First-principles data

crystal	space group	system	theory	remark	result
Si0.5Ge0.5(100)-(2×1) slab with every dimer atom bonded to a single H	-	etch step (*Si)2GeF2 + HF(g) + H2O(g) → (*Si)GeF3 + *SiH + H2O(g) (HF breaking the Ge-Si back bond, with H2O as the proton's relay; once the site has reacted with 1 HF), 1.22 nm² cell, Ge site starting with 1.74 and 1.76 Å bonds to F and 2.39 and 2.39 Å bonds to Si	rev-vdW-DF2//r²SCAN+rVV10	r2SCAN+rVV10 missed its lab check on barriers; a lower path may exist; one random arrangement of the alloy	barrier height measured from the adsorbed state 1.79 eV; energy of the transition state relative to the isolated reactants 0.88 eV; reverse reaction barrier with the products still adsorbed 1.15 eV
In2RuLi	Fm-3m, #225	grain-boundary-free, perfectly rough surfaces (p = 0), orientationally averaged	PBEsol + a Boltzmann size-effect model	not checked against measurements; its bulk resistivity comes from a calculation that missed its lab check	resistivity of a 5 nm wide square wire at 295 K 29.2 uOhm cm; resistivity of a 10 nm wide square wire at 295 K 19.5 uOhm cm; resistivity of a 20 nm wide square wire at 295 K 14.7 uOhm cm; resistivity of a 50 nm wide square wire at 295 K 11.8 uOhm cm
diamond cubic Si	Fd-3m	C on Si's site next to interstitial C, in its lowest form at each charge	r2SCAN	the spin is unsure	Ω_rel at q = 0 -6.8 Å^3; minimum dE_f/dε over defect orientations for biaxial tensile strain in the (001) plane, charge state 0 -35 meV/%; upper bound over defect orientations of the formation energy change per unit tensile biaxial strain in the (001) plane, defect charge 0 225 meV/%; lowest slope of formation energy vs. tensile strain among defect orientations, uniaxial stress along [110], charge 0 -16 meV/%; highest slope of formation energy vs. tensile strain among defect orientations, uniaxial stress along [110], charge 0 106 meV/%
sinoite (Si2N2O)	-	H-vacancy pair (H(i)–V(O)), charge -2, spin 1/2, about C1 symmetry, nucleus: N with 3 Si at 1.70 to 1.83 Å, 3.46 Å from the atom with the most spin	HSE06	-	Np↑ − Np↓ in the atom's PAW sphere 0.023 electrons
amorphous In-Ga-Zn oxide (In:Ga:Zn = 10:1:1)	-	In atom (bonded to 6 O; 3.09 Å from the defect) at interstitial H (charge -1; as H on metal; nearest metals In at 1.8 Å, In at 2.7 Å, In at 2.7 Å, In at 3.1 Å and In at 3.1 Å)	LAK on r²SCAN geometries	such values missed their lab check, which had only other elements; a learned potential made the glass; usually not the lowest form at this charge	¹¹⁵In NMR quadrupolar coupling parameter C_Q -222 MHz
2H-MoSe2 (P63/mmc) with Re on 2% of the Mo sites (3.2×10²⁰ cm⁻³)	-	bulk layered crystal, periodic array of neutral dopants, at the undoped r2SCAN+rVV10 lattice, no spin-orbit coupling	r²SCAN on r²SCAN+rVV10 geometries	not checked against measurements	energy of the conduction valley at 0.25 of the way from K to H relative to the band edge (undoped host) 0.179 eV; change on doping in the energy of the conduction valley at 0.25 of the way from K to H relative to the band edge -0.006 eV; depth of the valence valley at K below the valence band edge (undoped host) 0.323 eV; change on doping in the depth of the valence valley at K below the valence band edge -0.003 eV
Si-doped wurtzite Al0.75Sc0.25N with Si on 6.25% of cation sites and charge-compensating vacancies on 2.08% of cation sites	-	(0001) thin film under +3% biaxial strain, one quasirandom Al32Sc12Si3N48 supercell, monodomain state	r²SCAN+rVV10	not checked against measurements	piezoelectric coefficient e31 -0.45 C m⁻²; piezoelectric coefficient e15 -0.07 C m⁻²; piezoelectric stress constant e31,f of a clamped thin film -2.85 C m⁻²
asymmetric 54.0° grain boundary (-2 -11 8)/(-4 -1 2) (Σ63) in CsCl-type NiAl	-	-	LAK + Landauer transport	the same calculation in r2SCAN missed its lab check on pure metals' clean boundaries; may depend on the cell's size; may not be converged	ASR (area-specific resistance) 0.703 fΩ m²; 1 − T̄ for electrons incident from the (-2 -11 8) grain (T̄ = mean transmission probability) 42.2 %; 1 − T̄ for electrons incident from the (-4 -1 2) grain (T̄ = mean transmission probability) 41.6 %; G/A (Landauer) 0.5961 ×10¹⁵ S/m²
W (110), bare	-	reaction [C4H7O]* + Hf(MeCp)2Me(OMe) → Me* + [C4H7O]Hf(MeCp)2(OMe)* (Hf(MeCp)2Me(OMe) = methoxo(methyl)bis(methylcyclopentadienyl)hafnium) at a full inhibitor layer of butanal (bound by butanal → C4H7O* + ½ H2; 4.0 per nm²), cell footprint 1.48 nm², gas pressure set to 10 Pa	transition-state theory on rev-vdW-DF2//r²SCAN+rVV10	not checked against measurements; a product has no bond to the surface, and might desorb; from a constrained structure, not a true saddle; with estimated vibrations	lg(r_net / s⁻¹) per site, competing pathways excluded, T = 150 °C -28.5; lg(r_net / s⁻¹) per site, competing pathways excluded, T = 250 °C -24.1; lg(r_net / s⁻¹) per site, competing pathways excluded, T = 350 °C -21.0
T-phase (P42/nmc) HfO2 (100) film with 8 layers of metal ions and vacuum on both sides	-	planes indexed in a 3.6 Å × 3.6 Å × 5.2 Å cell, peroxide-type O adatom coverage of 3 per 37 Å² cell on each face	r²SCAN+rVV10	not checked against measurements; it may have no barrier to the lower form; only metastable	average bond length d_avg of O coordinated to 3 metal atoms at the surface with lower E_vac 2.06 Å; average Bader charge of O bonded to 3 cations at the surface with the lower vacuum level -1.28 e; mean bond length of peroxide O bound to 1 cation (at the face with the lower vacuum level) 2.01 Å; mean Bader charge of peroxide O bound to 1 cation (at the face with the lower vacuum level) -0.55 e; mean bond length of peroxide O bound to 2 cations (at the face with the lower vacuum level) 2.19 Å; mean Bader charge of peroxide O bound to 2 cations (at the face with the lower vacuum level) -0.66 e
gaseous RuCl(CO)3	-	name: tricarbonylchlororuthenium	ωB97M-V//ωB97X-D3(BJ)	not checked against measurements; unsure, as CCSD(T) disagrees	adiabatic electron affinity (EA_a) 2.56 eV
gaseous SiEt3	-	name: triethylsilicon	ωB97M-V//ωB97X-D3(BJ)	not checked against measurements	vertical ionization energy 6.89 eV; adiabatic IE 5.84 eV; vertical electron affinity 0.40 eV; anion vertical detachment energy 1.56 eV
rock salt Zn0.67Mg0.33O with uncompensated vacancies on 6.25% of the O sites	-	stress-free, one quasi-random Zn32Mg16O45 cell	LDA	the same calculation in r2SCAN+rVV10 missed its lab check	total energy difference with respect to the wurtzite phase 79.7 meV per formula unit
thermal ALD of Mo3Si on Si-terminated Mo3Si(110) from Mo(PF3)6, then SiH2Cl2	-	doses: 10 Pa for 2 s then 100 Pa for 10 s, with 5 s purges	a mean-field microkinetic model on r²SCAN+rVV10//rev-vdW-DF2 (worse than guessing on published processes)	this model missed its lab check; no growth of Mo3Si; that may be false, as this functional puts deposition too far uphill	net growth per cycle of molybdenum at a deposition temperature of 400 °C 0.00 atoms/nm²; net growth per cycle of silicon at a deposition temperature of 400 °C 0.00 atoms/nm²
a-InGaZnO (In:Ga:Zn = 4:1:1)	-	O atom (bonded to 2 In, 1 Ga and 1 Zn at 1.99 to 2.23 Å), undefected host, quenched structure no. 4	r2SCAN	such values missed their lab check; a learned potential made the glass	¹⁷O QCC (C_Q) 2.88 MHz; ηQ 0.31
180° domain wall on (010) in polar orthorhombic (Pca21) Hf0.944Ce0.056O2	-	tetragonal distortion of equal sign in both domains, polar layers at the same height, 1 random configuration, cell size 216 sites	r²SCAN+rVV10	-	Hf mean bond length (domain interior) 2.146 Å; Ce mean bond length (domain interior) 2.276 Å; mean Hf bond length at the domain wall 2.158 Å
As in place of one Si atom 4.4 Å below the Co/Si-terminated CoSi(100) surface	-	-	BEEF-vdW on rescaled rev-vdW-DF2 geometries	the same calculation in rev-vdW-DF2 missed its lab check on pure metals; the clean slab may be magnetic	ΔE_sub (As from AsH3(g) − 3/2 H2(g), Si to Si(s)) 0.77 eV
dissociative electron attachment to gas-phase InO(OH) producing InO⁻ and OH	-	-	CCSD(T)//ωB97X-D3(BJ)	not checked against measurements	thermochemical threshold at 0 K 0.73 eV
chlorine loss from adsorbed TiCl3 (TiCl3* → TiCl2* + Cl*) on the Si/Ti-terminated C54-TiSi2(131) slab with bulk axes a < b < c	-	-	harmonic transition-state theory on rev-vdW-DF2	this method missed its lab check on barriers	base-10 logarithm of the forward reaction rate constant in s⁻¹ at 200 °C 4.7; base-10 logarithm of the forward reaction rate constant in s⁻¹ at 300 °C 6.1; base-10 logarithm of the forward reaction rate constant in s⁻¹ at 400 °C 7.0; common logarithm of the rate constant of the back reaction in s⁻¹ per site, at 300 °C and unit coverages 4.5
the gas-phase ion-pair formation e⁻ + SnMe3(vinyl) → SnMe3⁺ + C2H3⁻ + e⁻	-	-	B2GP-PLYP-D3(BJ)//ωB97X-D3(BJ)	not checked against measurements	thermochemical threshold at 0 K 9.01 eV
an isolated pair of neutral Mn and Kr atoms	-	lowest electronic state found, relative to the separate atoms	scalar-relativistic ωB97M-V	not checked against measurements	interatomic potential at 1.2 Å 52.09 eV; interatomic potential at 1.3 Å 35.31 eV; interatomic potential at 1.4 Å 24.30 eV; interatomic potential at 1.5 Å 16.88 eV; interatomic potential at 1.6 Å 11.93 eV; interatomic potential at 1.8 Å 5.941 eV
MIM structure with a monoclinic HfO2(010) dielectric and TiN(001) electrodes	-	O atom (bonded to 3 Hf at 2.07 to 2.16 Å; 2.0 Å from the defect's centre; 3.6 Å into the monoclinic HfO2(010) from the electrode's outer plane) at an O vacancy (2.0 Å into the monoclinic HfO2(010) from the electrode's outer plane) in a stack	PBEsol ΔSCF on r²SCAN geometries	atoms' shifts narrowly missed their lab check; one small model of the interface; the stack has a lower, rebuilt form; the shift's zero is unsure by a few tenths of an eV	ΔBE(O 1s) vs. the defect-free m-HfO2(010) mean at 3–5.5 Å from the metal -0.25 eV; O 1s binding energy shift due to initial-state effects, taking as reference the mean line 3 to 5.5 Å from the metal in the defect-free monoclinic HfO2(010) film -0.01 eV; final-state part of the O 1s CLS vs. the mean line in pristine m-HfO2(010) at 3–5.5 Å from the metal -0.24 eV
a-In-Zn-O (cation ratio In:Zn = 1:1)	-	Zn atom (bonded to 4 O; 3.55 Å from the defect) at an O vacancy holding two H (charge +2; as one H on metal and a hydroxyl; the missing O was bonded to 3 In and 1 Zn; nearest metals Zn at 1.9 Å, In at 2.2 Å, In at 2.2 Å, In at 2.7 Å and Zn at 3.3 Å)	LAK on r²SCAN geometries	such values missed their lab check; a learned potential made the glass; the structure isn't a minimum in HSE06	⁶⁷Zn NMR quadrupolar coupling parameter C_Q 28.5 MHz
one Ta atom on free-standing monolayer 1H-MoS2 with Re in place of one Mo	-	-	RPBE on r²SCAN+rVV10 geometries	the same calculation in r2SCAN+rVV10 missed its lab check; a lower state that displaces an atom of the sheet isn't counted	binding energy at the most stable site, relative to the free atom (positive = bound) 5.13 eV; energy at the global minimum site vs. adatom on the pristine sheet -2.82 eV
fluorinated bixbyite Y2O3(111), with 3.1 F per nm²	-	reaction Y* + F* + Sn(acac)2(g) → Y(acac)* + SnF(acac)(g) at a top Y atom (originally bonded to 3 O and 3 F), 1.94 nm² cell	ωB97M-V//r²SCAN+rVV10	not checked against measurements; a state may be metastable	reaction energy of ligand uptake 0.05 eV
Ru(0001)-p(2×2)-O (θ = 1/4, hcp sites)	-	C atom (bonded to H, O and C, and to Ru of the surface) of intact adsorbed benzaldehyde, adsorbate coverage of 0.99 per nm²	RPBE ΔSCF on r²SCAN+rVV10 geometries	not checked against measurements; a bond of the surface opens	core-level C 1s binding-energy shift (relative to C bonded to H, O and C in gaseous benzaldehyde, after adding the adsorbate-free surface's work function) -2.61 eV
bare Cu(111)	-	full inhibitor layer of pivalic acid (bound by tBuCOOH → C5H9O2* + ½ H2), 1.48 nm² cell, 3.4 molecules per nm²	r²SCAN+rVV10	this method missed its lab check on layers' densities and losses	total reaction energy of the layer divided by its number of molecules -1.00 eV; re-adsorption reaction energy of the least strongly bound molecule -0.93 eV
zinc blende GaN co-doped with 33.3% Zn and 16.7% Ta on the cation sites	-	fully relaxed, single Ga24Zn16Ta8N48 SQS	HSE06 on r²SCAN+rVV10 geometries	this method missed its lab check	calculated bandgap (counting any defect levels) 1.74 eV
ZnGaInO4	P2/m, #10	vacancy-vacancy pair (V(Zn)–V(O)), ordered-cation cell, O site, neighbours 2 Ga + 2 Zn, d_avg = 1.99 Å, M = 0 μB (q = +2), M = 1 μB (q = +1), metastable at q = +1	DD-r²SCAN	one charge is never the lowest (negative U)	configuration coordinate displacement ΔQ for the +2/+1 transition 4.27 amu^½ Å; max. atomic displacement, +2/+1 0.33 Å
a-InGaZnO (In:Ga:Zn = 1:3:6)	-	nearest metal to an H on metal at an O vacancy holding one H (charge -1; with two electrons trapped on metals)	r²SCAN ΔSCF	not checked against measurements; a learned potential made the glass; some sites may ionize in a larger cell; most sites are probably less stable than at charge +1	1-standard-deviation spread of the Ga 2p XPS chemical shift over the 6 sites at which that atom is gallium 0.27 eV
non-polar orthorhombic (Pbcn) Hf0.25Zr0.75O2	-	stress-free, one quasi-random Zr24Hf8O64 cell	r2SCAN	-	smallest pseudocubic lattice constant 4.968 Å; intermediate pseudo-cubic cell parameter 5.229 Å; longest pseudocubic lattice constant 5.727 Å
SiO2/Si(110) interface	-	Si atom (bonded to 4 Si at 2.35 to 2.42 Å; 1.3 Å from the defect's centre; 0.5 Å into the Si from the interface) at an O vacancy (charge 0; 0.6 Å into the amorphous SiO2 from the interface) in a stack	HSE06 ΔSCF	atoms' shifts narrowly missed their lab check; one small model of the interface; the frozen core made Si's shifts 12% too large in test molecules	ΔBE(Si 2p) vs. the interior mean of defect-free Si 0.05 eV